Simulation summary

wurtzite gallium nitride, H interstitial paired with a Li-for-Ga substitution (H<sub>i</sub>–Li<sub>Ga</sub>), charge +1, spin 1, about Cs symmetry, nucleus: Ga with 4 N at 1.91 to 1.96 Å, 3.84 Å from the atom with the most spin, mean of 2 alike; HSE06 (remark: the isotropic part lacks core polarization); gallium-69 hyperfine parameter along the principal axis of weakest coupling: -5.66 MHz; intermediate-magnitude principal value of the ⁶⁹Ga hyperfine tensor: -7.28 MHz; ⁶⁹Ga A-tensor eigenvalue of largest magnitude: -7.60 MHz